First-principles data

compound  space group  theory  result
Hf₃MoN₆ScTi(111̄) surface  C2  r2SCAN meta-GGA  surface energy γ 2.05 J/m^2
Al12Mo12O35N  Cm  r2SCAN+U  bulk elastic modulus 136 GPa